Calculated properties

## amorphous In-Ga-Zn-O (In:Ga:Zn = 2:2:1), O atom (bonded to 3 In and 1 Ga at 1.96 to 2.22 Å), defect-free, quenched sample 7
r2SCAN with semicore states results
remark: such values missed their lab check; a learned potential made the glass; the sign means little, as η is near 1
electric quadrupole coupling constant C_Q of the O-17 nucleus: 1.94 MHz

## amorphous In-Ga-Zn-O (In:Ga:Zn = 4:2:3), O atom (bonded to 2 In and 1 Ga at 1.82 to 2.13 Å), defect-free, quenched sample 1
DFT-r2SCAN results
remark: such values missed their lab check; a learned potential made the glass
electric quadrupole coupling constant C_Q of the O-17 nucleus: 4.91 MHz
η_Q: 0.31

## amorphous In-Ga-Zn-O (In:Ga:Zn = 1:2:1), O atom (of a hydroxyl; neighbours Zn at 1.94 Å (which has 4 O), Ga at 1.96 Å (5 O), Zn at 2.23 Å (5 O); H at 0.978 Å; 0.98 Å from the defect) at interstitial H (charge +1; as a hydroxyl; nearest metals Ga at 2.3 Å, Zn at 2.4 Å, Ga at 2.5 Å, Zn at 2.7 Å and Ga at 2.9 Å)
DFT-r2SCAN results
remark: such values missed their lab check; a learned potential made the glass; the sign means little, as η is near 1
electric quadrupole coupling constant C_Q of the O-17 nucleus: -5.19 MHz
η_Q: 0.99

## low-density non-crystalline InGaZnO4 (mass density 4.75 g/cm³), O atom (bonded to 1 In, 1 Ga and 2 Zn; to 1 In, 1 Ga and 1 Zn without the defect; 2.97 Å from the defect) at interstitial H (charge +1; as a hydroxyl; nearest metals Ga at 2.4 Å, In at 2.6 Å, Zn at 2.8 Å, Ga at 3.2 Å and Zn at 3.3 Å)
DFT-r2SCAN results
remark: such values missed their lab check; a learned potential made the glass
electric quadrupole coupling constant C_Q of the O-17 nucleus: 2.57 MHz
η_Q: 0.64

## amorphous In-Ga-Zn-O (In:Ga:Zn = 1:3:2), O atom (neighbours Ga at 1.85 Å (which has 4 O), Ga at 1.87 Å (4 O), Zn at 2.14 Å (3 O), Zn at 2.31 Å (4 O); 2.53 Å from the defect) at an O vacancy (charge 0; the missing O was bonded to 1 Ga and 3 Zn; nearest metals Zn at 1.4 Å, Ga at 1.6 Å, Zn at 2.0 Å, Zn at 2.0 Å and Ga at 3.1 Å)
LAK on r2SCAN geometries results
remark: such values missed their lab check; a learned potential made the glass
electric quadrupole coupling constant C_Q of the O-17 nucleus: 3.70 MHz
η_Q: 0.65

## amorphous In-Zn oxide (In:Zn = 1:1), O atom (bonded to 1 In and 3 Zn; 3.17 Å from the defect) at an O vacancy (charge 0; the missing O was bonded to 3 In and 1 Zn; nearest metals Zn at 1.9 Å, In at 2.1 Å, In at 2.2 Å, In at 2.7 Å and Zn at 3.3 Å)
LAK on r2SCAN geometries results
remark: such values missed their lab check; a learned potential made the glass; the structure isn't a minimum in HSE06; it may ionize in a larger cell
electric quadrupole coupling constant C_Q of the O-17 nucleus: -1.64 MHz

## amorphous In-Ga-Zn oxide (In:Ga:Zn = 1:1:4), O atom (bonded to 4 Zn; 2.08 Å from the defect) at interstitial H (charge +1; as a hydroxyl; nearest metals Zn at 2.3 Å, Zn at 2.4 Å, Zn at 2.5 Å, Zn at 2.6 Å and In at 2.7 Å)
LAK on r2SCAN geometries results
remark: such values missed their lab check; a learned potential made the glass
electric quadrupole coupling constant C_Q of the O-17 nucleus: 1.76 MHz

## amorphous In-Ga-Zn-O (In:Ga:Zn = 1:1:2), O atom (bonded to 1 In and 3 Zn at 1.90 to 2.24 Å), defect-free, quenched sample 4
DFT-r2SCAN results
remark: such values missed their lab check; a learned potential made the glass
electric quadrupole coupling constant C_Q of the O-17 nucleus: 3.26 MHz
η_Q: 0.36

## amorphous In-Ga-Zn-O (In:Ga:Zn = 3:1:1), O atom (bonded to 3 In and 1 Ga; 3.68 Å from the defect) at an O vacancy (charge +2; the missing O was bonded to 3 In; nearest metals In at 2.6 Å, In at 2.6 Å, In at 2.7 Å, In at 3.1 Å and In at 3.5 Å)
LAK on r2SCAN geometries results
remark: such values missed their lab check; a learned potential made the glass; the sign means little, as η is near 1
electric quadrupole coupling constant C_Q of the O-17 nucleus: 1.39 MHz

## amorphous In-Ga-Zn-O (In:Ga:Zn = 5:1:6), O atom (bonded to 3 In and 1 Ga at 1.88 to 2.26 Å), defect-free, quenched sample 4
DFT-r2SCAN results
remark: such values missed their lab check; a learned potential made the glass
electric quadrupole coupling constant C_Q of the O-17 nucleus: -1.95 MHz
η_Q: 0.76

## gallium zinc oxide (amorphous, 1 Ga per 5 Zn), O atom (bonded to 4 Zn; 2.92 Å from the defect) at interstitial H (charge -1; as H on metal; nearest metals Zn at 1.7 Å, Zn at 2.0 Å, Zn at 2.2 Å, Zn at 3.0 Å and Ga at 3.2 Å)
LAK on r2SCAN geometries results
remark: such values missed their lab check; a learned potential made the glass; usually not the lowest form at this charge
electric quadrupole coupling constant C_Q of the O-17 nucleus: 1.43 MHz

## indium zinc oxide (amorphous, 1 In per 5 Zn), O atom (bonded to 1 In and 3 Zn; 3.73 Å from the defect) at an O vacancy (charge 0; the missing O was bonded to 4 Zn; nearest metals Zn at 1.4 Å, Zn at 1.7 Å, Zn at 2.1 Å, Zn at 2.5 Å and Zn at 3.6 Å)
HSE06 on r2SCAN geometries results
remark: such values missed their lab check; a learned potential made the glass
electric quadrupole coupling constant C_Q of the O-17 nucleus: 6.14 MHz